First-principles data

PBEsol gives ordered Ga<sub>0.75</sub>Al<sub>0.25</sub>As in P3m1 (uniaxial strain ∥ [0001]: -1.5%) a lowest ω<sub>opt</sub>(Γ) (< 0 if imaginary) of 46.26 1/cm.

PBEsol gives Cs2LiGaCl6 in R-3m a calculated band gap of 3.06 eV.

PBEsol predicts that ordered Si<sub>0.5</sub>Ge<sub>0.5</sub> in R3m has a lowest ω<sub>opt</sub>(Γ) (< 0 if imaginary) of 81.98 1/cm.

B3LYP predicts that ordered Ba<sub>0.5</sub>Ca<sub>0.5</sub>ZrO<sub>3</sub> in P4/mmm has a calculated smallest direct gap of 5.479 eV.

PBEsol predicts that LiAg<sub>2</sub>Ga in Fm-3m has an elastic stiffness c44 of 58.93 GPa and a Poisson's ratio (Hill) of 0.335.

MACE-MPA-0 (machine-learned potential) predicts that ordered Hf<sub>0.5</sub>Zr<sub>0.25</sub>Ti<sub>0.25</sub>O<sub>2</sub> in Pm ((001)-plane biaxial strain: -3%) has a ΔE vs. the undeformed cell of 10.76 meV per atom and an average in-plane stress (σ<sub>xx</sub> + σ<sub>yy</sub>)/2 (tensile > 0) of -5.185 GPa.

PBEsol gives ordered Cd<sub>0.5</sub>Zn<sub>0.5</sub>O in P3m1 a cell volume per atom of 13.9 Å³/atom.

r2SCAN predicts that Cs<sub>2</sub>Fe<sub>3</sub>CoF<sub>10</sub> in P-1 has a magnetic moment of 0.06 μB per atom.